DFT results

Compound, Symmetry, System, Functional, Result
SrCuSbOSe2, P21/m, V on Cu's site, DD-RSH-CAM, ε(+1/+2) − E_v 0.93 eV; E_c − ε(+1/+2) 1.18 eV; ε(-1/+1) − E_v 1.65 eV; ε(-2/-1) − E_v 1.87 eV; E_c − ε(-2/-1) 0.24 eV
Co₆HfP₄, "P-6m2, No. 187", -, r2SCAN + spin-orbit coupling, orbital moment of Hf for c-axis magnetisation -0.014 Bohr magnetons
SrFeAuP, P4/nmm, -, r2SCAN + spin-orbit coupling, Fe orbital moment for magnetization along [1 −1 0] 0.060 Bohr magnetons; orbital moment of Fe for c-axis magnetisation 0.051 Bohr magnetons
AlMgLa₃S₇, "P6₃, No. 173", -, r2SCAN meta-GGA, hole polaron effective mass 1.8 m₀